Calculated properties

DFT-LDA predicts that the (010) surface of Al4AsSb3 [Cm] (4.3 Å film) has an electron affinity (EA) of 3.90 eV. GGA-PBEsol gives the (111) cuprite Cu2O surface (7.2 Å film) an electron affinity (EA) of 4.24 eV. Measurements on Cu2O (Pn-3m) find an electron affinity of 3.1 eV (approximate value). rVV10 gives a freestanding sheet of molysite (FeCl3) [R-3] (2 layers) (remark: not the ground state) an electron affinity (EA) of 6.89 eV. r2SCAN+D3(BJ) gives a sheet of InTeI [P21/c] (2 layers) an electron affinity (EA) of 4.15 eV. DFT-LDA predicts that a freestanding sheet of CuTe2Cl [P21/c] (1 layer) has an electron affinity (EA) of 4.37 eV. HSE06@PBE gives the (0001) corundum-type Ga2O3 surface (9.1 Å film) an electron affinity (EA) of 3.90 eV. As measured, Ga2O3 (β) has an electron affinity of 4 eV (bulk). DFT-LDA gives the (11-20) GaAlO3 surface [R3c] (4.9 Å film) an electron affinity (EA) of 4.98 eV. DFT-LDA gives a freestanding sheet of 4H-SnS2 (2 layers) an electron affinity (EA) of 5.52 eV. In the lab, SnS2 (P-3m1) shows an electron affinity of 4.16 eV (single crystal, 300 K, slight surface contamination, possible band bending, XPS and IPES).